Q: What does r2SCAN meta-GGA give for Mg1 Zn1 Zr4 [P4/mmm, no. 123]?
A: The mean Bader charge (Mg) is 0.92 e, the mean Bader charge (Zr) is 0.14 e and the mean Bader charge (Zn) is -1.22 e.

Q: What does r2SCAN meta-GGA give for Cu1 Si1 Y1 [I4_1md, no. 109]?
A: The mean Bader charge (Y) is 1.74 e, the mean Bader charge (Cu) is -0.84 e and the mean Bader charge (Si) is -0.91 e.

Task: estimate the r2SCAN+rVV10 result for Ag2 Cu1 K1 Te2 [C2/m, no. 12].
Answer: mean Bader charge (K) 0.80 e, mean Bader charge (Ag) 0.09 e, mean Bader charge (Cu) 0.22 e and mean Bader charge (Te) -0.60 e

Task: estimate the r2SCAN+rVV10 result for K2TlBiI6 [R3].
Answer: mean Bader charge (K) 0.84 e, mean Bader charge (Tl) 0.60 e, mean Bader charge (Bi) 1.21 e and mean Bader charge (I) -0.58 e

Q: What does r2SCAN+rVV10 give for Ba5 Sb9 [Fdd2, no. 43]?
A: The mean Bader charge (Ba) is 1.31 e and the mean Bader charge (Sb) is -0.73 e.

Q: What does r2SCAN+rVV10 give for Ba6 H1 O1 Rb2 Sb5 [I4/mcm, no. 140]?
A: The mean Bader charge (Rb) is 0.74 e, the mean Bader charge (Ba) is 1.31 e, the mean Bader charge (Sb) is -1.42 e, the mean Bader charge (O) is -1.45 e and the mean Bader charge (H) is -0.75 e.

Q: What does r2SCAN meta-GGA give for Cr4 Mo1 Sc1 [F-43m, no. 216]?
A: The mean Bader charge (Sc) is 1.49 e, the mean Bader charge (Mo) is -0.24 e and the mean Bader charge (Cr) is -0.31 e.

Q: What does r2SCAN meta-GGA give for CaIn4Ga2 [Cmmm]?
A: The mean Bader charge (Ca) is 1.42 e, the mean Bader charge (In) is -0.05 e and the mean Bader charge (Ga) is -0.60 e.

Q: What does r2SCAN+rVV10 give for Cs3Sc3ZrTe8 [R-3m]?
A: The mean Bader charge (Cs) is 0.77 e, the mean Bader charge (Sc) is 1.71 e, the mean Bader charge (Zr) is 1.86 e and the mean Bader charge (Te) is -1.16 e.

Q: What does r2SCAN+rVV10 give for Br6 Cs2 K3 Na1 [C2/m, no. 12]?
A: The mean Bader charge (Cs) is 0.82 e, the mean Bader charge (K) is 0.84 e, the mean Bader charge (Na) is 0.89 e and the mean Bader charge (Br) is -0.84 e.

Q: What does r2SCAN+U give for I7 In3 U1 [P1, no. 1]?
A: The mean Bader charge (In) is 0.66 e, the mean Bader charge (U) is 2.03 e and the mean Bader charge (I) is -0.57 e.

Q: What does r2SCAN meta-GGA give for Co2 Te1 Y6 [Immm, no. 71]?
A: The mean Bader charge (Y) is 1.05 e, the mean Bader charge (Co) is -2.22 e and the mean Bader charge (Te) is -1.86 e.